DFT results

formula & space group & theory & cohesive energy (E_coh) [eV/atom] \\
\hline
AlSiGe2C3N & No. 6 & AFQMC & 5.706 \\
CBrN & R3m & AFQMC & 4.099 \\
SrCa2As2 & P-3m1 & AFQMC & 3.535 \\
CaH2S2 & P-3m1 & AFQMC & 3.575 \\
CH4N2S & No. 113 & AFQMC & 3.903 \\
InAsS4 & No. 82 & AFQMC & 3.277 \\
SiP & R3m & AFQMC & 4.316 \\
BaSiH6 & No. 225 & AFQMC & 2.707 \\